DFT results

| crystal | space group | system | method | remark | surface energy [J/m²] |
|---|---|---|---|---|---|
| (11-20)-oriented NaBC surface | P63/mmc, #194 | 8.4 Å film | DFT (r2SCAN) | - | 1.43 |
| (0001)-oriented Fe6Co surface | R-3m, #166 | 17.0 Å film | DFT (r2SCAN) | doubtful: it includes the strain energy of another functional's geometry | 2.89 |
| (100)-oriented Hf2Co2Au surface | P4/mbm, #127 | 6.9 Å film | DFT (r2SCAN) | - | 2.14 |
| (110)-oriented AgAl3 surface | P4/nmm, #129 | 4.1 Å film | DFT-PBEsol | - | 1.13 |
| (110)-oriented Ca2BiAs surface | P4/mmm, #123 | 5.0 Å film | DFT-PBEsol | - | 0.52 |
| Sc3Ru2Ni | P4/mmm | (110) surface, 6.7 Å film | WC | doubtful: it includes the strain energy of another functional's geometry | 2.16 |
| (11-20)-oriented WMo2AlN4 surface | P3m1, #156 | 4.4 Å film | rev-vdW-DF2 | doubtful: it includes the strain energy of another functional's geometry | 1.69 |
| In2Sn | C2/m | (001) surface, 13.0 Å film | DFT-PBEsol | - | 0.46 |
| (110)-oriented Rh2Cu5 surface | C2/c, #15 | 8.3 Å film | DFT (r2SCAN) | - | 2.04 |
| YAuAgIn | F-43m | (110) surface, 9.7 Å film | r2SCAN+rVV10 | - | 1.27 |
| (010)-oriented NbPdSi surface | Pnma, #62 | 3.7 Å film | optB88-vdW | doubtful: it includes the strain energy of another functional's geometry | 2.11 |
| (010)-oriented Fe5As surface | Cmmm, #65 | 11.8 Å film | PET-OMat-S (machine-learned potential) | - | 2.73 |
| (001)-oriented CrCo2 surface | Cmcm, #63 | 3.9 Å film | DFT (r2SCAN) | doubtful | 2.32 |
| (001)-oriented UTcC2 surface | Pnma, #62 | 5.5 Å film | DFT-PBEsol | - | 3.04 |
| Rh4Zn3Sb | I4/mmm | (100) surface, 4.3 Å film | hybrid DFT (HSE06) | doubtful: it includes the strain energy of another functional's geometry | 1.67 |
| (100)-oriented BaZn2InSn surface | P4/nmm, #129 | 9.3 Å film | hybrid DFT (HSE06) | doubtful: it includes the strain energy of another functional's geometry | 0.70 |
| (001)-oriented Ca2GeS4 surface | Fddd, #70 | 11.3 Å film | DFT-PBEsol | - | 0.41 |
| CuZnAs | P63mc | (11-20) surface, 4.1 Å film | DFT-PBEsol | - | 0.52 |
| (100)-oriented Nb6WRh surface | I4/mmm, #139 | 6.8 Å film | r2SCAN+SOC | doubtful: it includes the strain energy of another functional's geometry | 2.53 |
| BaRu2BP | I4mm | (100) surface, 6.0 Å film | DFT (r2SCAN) | - | 1.75 |
| (10-10)-oriented Hf2Fe3Sn surface | P63/mmc, #194 | 4.4 Å film | DFT-PBEsol | - | 2.57 |
| (11-20)-oriented InGa4Bi surface | P6/mmm, #191 | 11.8 Å film | WC | doubtful: it includes the strain energy of another functional's geometry | 0.50 |
| (010)-oriented B19′ TiPd surface | - | 13.6 Å film | DFT (r2SCAN) | - | 1.94 |
| CdHg2Zn2Te5 | R3m | (010) surface, 8.9 Å film | r2SCAN+SOC | doubtful: it includes the strain energy of another functional's geometry | 0.20 |
| SnO | P212121 | (010) surface, 10.9 Å film | MACE-MPA-0 (machine-learned potential) | - | 0.46 |
| (110)-oriented LiFeSi2O6 surface | C2/c, #15 | 12.6 Å film | SevenNet-0 (machine-learned potential) | not the ground state | 0.56 |
| BaAuO2 | C2/m | (110) surface, 20.6 Å film | MS1 | doubtful: it includes the strain energy of another functional's geometry | 1.05 |
| (001)-oriented Pd8AuIn2 surface | Immm, #71 | 12.0 Å film | DFT-PBEsol | - | 1.64 |
| manganese metal (Mn) | Cmcm, #63 | (001) face, 13.1 Å film | PET-MAD-S 1.6 (machine-learned potential) | - | 3.43 |
| (100)-oriented KCeSe4 surface | P4/nbm, #125 | 12.5 Å film | DFT (r2SCAN) | doubtful: it includes the strain energy of another functional's geometry | 0.51 |
| (11-20)-oriented LaPtAs surface | P-6m2, #187 | 6.5 Å film | N12 | - | 1.15 |
| Nb3MoRu | Cmcm | (001) surface, 9.0 Å film | DFT (r2SCAN) | - | 2.68 |